Simulation summary

Compound	Symmetry	Case	Functional	Remark	Result	measured
TaSi$_{2}$CGe$_{2}$	Imm2, no. 44	-	GGA-PBEsol	-	bulk modulus 111 GPa	-
Na$_{3}$Ag$_{3}$Sb$_{2}$	R$\bar{3}$m, no. 166	-	MACE-MPA-0 (machine-learned potential)	without LO-TO splitting	highest zone-center phonon frequency 196 cm⁻¹	-
TaRh	P4/mmm, no. 123	-	LDA	doubtful: it includes the strain energy of another functional's geometry	formation energy -0.5 eV per atom	-
ZnNbPt$_{2}$	P4/mmm, no. 123	-	LAK	doubtful	mean Fermi velocity 6.023 10⁵ m/s	-
CdZn3SeTe3	Amm2	-	HSE	-	calculated smallest direct gap 1.811 eV	-
ordered PdGe$_{0.5}$Si$_{0.5}$	Pmc2$_{1}$, no. 26	lattice fixed to that of Ni$_{2}$GeSi	HSE12+SOC	-	density of states within about 0.2 eV of the Fermi level 0.181 states/eV per atom	-
VF$_{2}$Cl$_{2}$	P2/c, no. 13	external pressure of 4.5 GPa	rVV10	-	lowest optical phonon at the zone centre (negative if imaginary) 84.63 cm⁻¹	-
BeAg2PbTe4	I-42m, tetragonal	-	PET-OMAD-S (machine-learned potential)	-	shear modulus (Hill average) 10.36 GPa; Young's modulus (Hill average) 28.83 GPa; elastic constant C11 53.27 GPa; elastic constant C12 38.91 GPa; elastic constant C13 39.44 GPa; elastic constant C33 54.54 GPa	-
FePtNi10	C2/m	-1.6% uniaxial strain along [010]	r²SCAN	-	density of states within about 0.4 eV of the Fermi level 0.948 states/eV per atom; spin polarisation near the Fermi level -69.81 %; largest spin moment on one atom 3.244 μB; energy relative to the unstrained cell 1.470 meV/atom; uniaxial stress, positive in tension -2.613 GPa	-
In3Ga2P4Sb	R3m	-0.8% biaxial strain in the (0001) plane	HSE	-	calculated band gap 0.0 eV	-
InAlBP$_{3}$	P3m1, no. 156	-	LDA	-	bulk modulus 90 GPa	-
niobium(V) oxide	C2/m, no. 12	+2% strain applied along the [001] axis	r²SCAN	-	lowest optical phonon at the zone centre (negative if imaginary) 87.00 cm⁻¹; mean electronic relative permittivity 3.935; long-wavelength refractive index (mean over directions) 1.984	unstrained Nb2O5 (B, C2/c): refractive index = 2.64 (at 632.8 nm)
strontium zinc oxide	Pnma, no. 62	-	GGA-PBEsol	-	static dielectric constant 14	-
Ba$_{2}$HfO$_{4}$	I4/mmm, no. 139	-	r²SCAN	-	calculated band gap 3.8 eV	-
rock-salt ZnO	Fm-3m	-1.5% uniaxial strain along [111], other dimensions held	HSE06+BSE	-	refractive index at 589 nm with excitons 2.197	unstrained ZnO (P63mc): refractive index = 2.02
Ce$_{3}$CrN	Pm$\bar{3}$m, no. 221	-	MACE-MPA-0 (machine-learned potential)	-	bulk modulus 66 GPa	-
Mo$_{2}$Al	I4/mmm, no. 139	-	PET-MAD-S 1.6 (machine-learned potential)	-	shear modulus (Hill average) 91.32 GPa; Young's modulus (Hill average) 233.2 GPa; elastic constant C11 319.6 GPa; elastic constant C12 105.6 GPa; elastic constant C13 123.3 GPa; elastic constant C33 235.4 GPa	-
gallium tantalate	Pnc2, no. 30	-	MACE-MPA-0 (machine-learned potential)	-	volume 11 Å³ per atom	-
Cd$_{3}$ZnSe$_{3}$Te	Cm, no. 8	external pressure of 1.5 GPa	Stillinger-Weber (force field)	-	volume 27 Å³ per atom	-
GaAl$_{2}$BN$_{4}$	Pm, no. 6	-	optPBE-vdW	doubtful	hole mass (harmonic mean over directions) 0.801 m_e	-
LaGaSi	Pmmm	-	HSE12+SOC	-	volume 22 Å³ per atom	-
NaLiTa$_{2}$S$_{4}$	P$\bar{3}$m1, no. 164	-	PET-MAD-S 1.6 (machine-learned potential)	-	lowest optical phonon at the zone centre (negative if imaginary) 47.33 cm⁻¹; mean lattice thermal conductivity at 300 K 8.513 W/(m K); lattice thermal conductivity across the c axis at 300 K 11.44 W/(m K); lattice thermal conductivity along the c axis at 300 K 2.657 W/(m K); mean lattice thermal conductivity at 300 K with a single isotope of each element 8.560 W/(m K)	-
AlBiCl$_{6}$	P312, no. 149	-	SevenNet-0+D3(BJ) (machine-learned potential)	without LO-TO splitting	highest zone-center phonon frequency 349 cm⁻¹	-
W$_{5}$Ag	Cmmm, no. 65	+2% biaxial (001) strain at constant perpendicular cell length	BEEF-vdW	-	density of states within about 0.2 eV of the Fermi level 0.942 states/eV per atom; energy relative to the unstrained cell 22.70 meV/atom; mean in-plane stress, positive in tension 10.49 GPa	-
SnGe$_{3}$S$_{2}$Se$_{2}$	R3m, no. 160	-	r²SCAN	doubtful: it relaxed to a cell whose proportions differ from the given one's by over 8%	lowest optical phonon at the zone centre (negative if imaginary) 40.44 cm⁻¹; mean electronic relative permittivity 17.67; long-wavelength refractive index (mean over directions) 4.203	-
Ti2ZrC	C2/m	-	r²SCAN	-	density 5.276 g/cm³; mean distance to the nearest neighbour 2.335 Å; lattice constant a 5.249 Å; lattice constant b 3.113 Å; lattice constant c 7.793 Å; β of the conventional cell 100.4 °	-
V$_{2}$MoP$_{3}$	R32, no. 155	-	RPA@r2SCAN	-	formation energy -0.8 eV per atom	-
TlSbTeO$_{6}$	P312, no. 149	-	MACE-MPA-0 (machine-learned potential)	-	formation energy -1.3 eV per atom	-
Au$_{2}$Sn	I4/mmm, no. 139	-	MACE-MPA-0 (machine-learned potential)	-	formation energy -0.1 eV per atom	-
Sr2Sc2O5	P4/mmm	-	r²SCAN	-	formation energy -3.4 eV per atom	-
Fe2Se3	R-3c	-	PET-OMat-S (machine-learned potential)	-	lowest optical phonon at the zone centre (negative if imaginary) 108.4 cm⁻¹	-
sulphur dioxide	P2$_{1}$2$_{1}$2$_{1}$, no. 19	[001], [010] shear strain component = +3%	r2SCAN+D4	-	calculated smallest direct gap 3.189 eV	-